Simulation summary

When Ni15PtAl4 (P4/mmm) is calculated with r²SCAN, the shear modulus is 98.5 GPa, the Young's modulus is 255 GPa, the Poisson ratio is 0.29, the density is 8.81 g/cm³, the hydrostatic bulk modulus is 205 GPa and the universal anisotropy index is 1.1.

When La3Ga5SiO14 (P3) is calculated with r²SCAN, the shear modulus is 45.6 GPa, the Young's modulus is 118 GPa, the Poisson ratio is 0.29, the density is 5.73 g/cm³, the hydrostatic bulk modulus is 93.9 GPa and the universal anisotropy index is 0.73. Experiment gives La3Ga5SiO14 (P321) a density of 5.75 g/cm³ (single crystal).